Computed values

[r2SCAN+rVV10//rev-vdW-DF2] RuO₄ on NH/Ru(0001) at a precoverage of 7.9 NH/nm², lateral cell area: 1.02 nm² (remark: the same calculation in rev-vdW-DF2 missed its lab check on clean surfaces; the layer rearranges into a higher form than its reference, and a lower one may exist; an adsorbed state may be short-lived; it may split as it lands; a ligand has nearly left the adsorbed molecule): change in adsorption energy from the clean surface (positive if weaker) = 1.07 eV
[optB88-vdW//rev-vdW-DF2] MoCl₅* on Si-terminated tetragonal MoSi₂(112) precovered with 16.9 Si*/nm², lateral cell area: 1.24 nm² (remark: the same calculation in rev-vdW-DF2 missed its lab check on clean surfaces; the surface itself rearranges; the layer rearranges into a lower form than its reference; an adsorbed state may be short-lived; the layer has a lower arrangement that the search missed): change in adsorption energy from the clean surface (positive if weaker) = 0.26 eV
[r2SCAN+rVV10//rev-vdW-DF2] SiH₄ adsorbed on Mo(110) already carrying 8.9 Cl adatoms per square nanometre, lateral cell area: 1.12 nm² (remark: the same calculation in rev-vdW-DF2 missed its lab check on clean surfaces; an adsorbed state may be short-lived; it may split as it lands; it binds differently on the clean surface): change in adsorption energy from the clean surface (positive if weaker) = 2.59 eV
[rev-vdW-DF2] AlH3(N(CH3)3) adsorbed on Al/Ni-terminated NiAl(110) precovered with 1.2 iPr-amd per nm², 1.64 nm² cell, iPr-amd: N,N'-diisopropylacetamidinate (remark: this method missed its lab check on clean surfaces; the clean surface's cell may differ in width): change in adsorption energy from the clean surface (positive if weaker) = 0.31 eV
[r2SCAN+rVV10//rev-vdW-DF2] O2 adsorbed on Ir(111) precovered with 1.9 acac per nm², 1.61 nm² cell, acac: acetylacetonate (remark: the same calculation in rev-vdW-DF2 missed its lab check on clean surfaces; an adsorbed state may be short-lived; the clean surface's cell may differ in width): change in adsorption energy from the clean surface (positive if weaker) = -0.32 eV
[rev-vdW-DF2] SiH₃SiHSiH₃/CoSi₂(111) (Si termination, CH₂CHCH₂ precoverage 6.3 nm⁻²), lateral cell area: 1.12 nm² (remark: this method missed its lab check on clean surfaces; the surface itself rearranges; an adsorbed state may be short-lived; a bond is so stretched that an adsorbate may be little more than its pieces; the search may have missed a lower arrangement of the layer; it binds differently on the clean surface): change in adsorption energy from the clean surface (positive if weaker) = 2.60 eV
[RPBE//rev-vdW-DF2] Al(CH3)3 adsorbed on Al/Sc-terminated Al3Sc(111) precovered with 2.5 acac per nm², 2.03 nm² cell, acac: acetylacetonate (remark: the same calculation in rev-vdW-DF2 missed its lab check on clean surfaces; the layer rearranges into a higher form than its reference, and a lower one may exist; the clean surface's cell may differ in width): change in adsorption energy from the clean surface (positive if weaker) = 0.55 eV
[r2SCAN+rVV10//rev-vdW-DF2] Rh(acac)2 adsorbed on Rh(111) precovered with 23.5 B per nm², 1.57 nm² cell, acac: acetylacetonate (remark: the same calculation in rev-vdW-DF2 missed its lab check on clean surfaces; the surface itself rearranges; the layer rearranges into a higher form than its reference, and a lower one may exist; the layer has a lower arrangement that the search missed; the search may have missed a lower arrangement of the layer; the slab's lower magnetic state isn't used; it binds differently on the clean surface): change in adsorption energy from the clean surface (positive if weaker) = -0.88 eV